## SnSi4Ge2C in Pm, +2% biaxial strain in the (001) plane
GGA-PBEsol results
volume: 19.8 Å³ per atom

## Pd2In3 in P-3m1, +1.2% uniaxial strain along [0001]
GGA-PBEsol results
remark: doubtful: the k-mesh, or the interpolation on it, may be too coarse; without LO-TO splitting
highest zone-center phonon: 178 cm⁻¹

## NbMoPd in P4/nmm, -1% biaxial strain in the (001) plane
r²SCAN results
lattice constant a: 3.208 Å
lattice constant c: 9.358 Å
density: 10.19 g/cm³
mean distance to the nearest neighbour: 2.692 Å
shortest distance from Pd to its first shell of neighbours: 2.678 Å
longest distance from Pd to its first shell of neighbours: 3.208 Å

## RhPdCuAl in F-43m
SOGGA results
density of states within about 0.2 eV of the Fermi level: 0.291 states/eV per atom
mean Fermi velocity: 6.027 10⁵ m/s

## Hf3TaS6TeSe in Cm
HSE06+D3(BJ) results
density of states within about 0.4 eV of the Fermi level: 0.281 states/eV per atom
energy of mixing from Hf3TaS6Se2 and Hf3TaS6Te2 in the C2/m structure: 2.817 meV/atom

## VWGe2Si2 in C2/m
PET-MAD-S 1.6 (machine-learned potential) results
formation energy: -0.14 eV per atom

## Y3Co2Ga in P4/mmm
PBEsol+DMFT results
largest lasting moment of a d shell in the paramagnet: 0.612 μB
largest instantaneous moment of a d shell: 1.544 μB
mass enhancement of the quasiparticles: 2.221

## Cs2Y2S3Te in P3m1, -4.5% biaxial strain in the (0001) plane, other dimensions held
r²SCAN results
static dielectric constant: 11.2

## BaSr2Mg2O5 in C2/m
r2SCAN+D3(BJ)-ATM results
calculated smallest direct gap: 3.740 eV

## CuInAl3GaO8 in R3m
MACE-MPA-0 (machine-learned potential) results
formation energy: -2.34 eV per atom

## CoMg in Pm-3m
PBEsol+DMFT results
largest lasting moment of a d shell in the paramagnet: 0.589 μB
largest instantaneous moment of a d shell: 1.396 μB
mass enhancement of the quasiparticles: 2.099

## Au2GeSe3 in Imm2
rev-vdW-DF2 results
remark: without LO-TO splitting
highest zone-center phonon: 226 cm⁻¹